DFT results

crystal  symmetry  system  functional  remark  γ_surf [J/m^2]
LaCo2Zn5(0 1 0)  Immm, No. 71  thickness t = 3.6 Å  SevenNet-l3i5 (machine-learned potential)  -  0.96
TiNb(0 0 1)  P4/nmm, No. 129  thickness t = 6.4 Å  PET-OMAD-S (machine-learned potential)  -  1.61
MgMo2Si2(1 0 0)  P4/mbm, No. 127  thickness t = 9.9 Å  HSE06  doubtful: it includes the strain energy of another functional's geometry  2.83
InB4Sb5(1 0 0)  Imm2, No. 44  thickness t = 7.5 Å  SevenNet-l3i5 (machine-learned potential)  -  0.65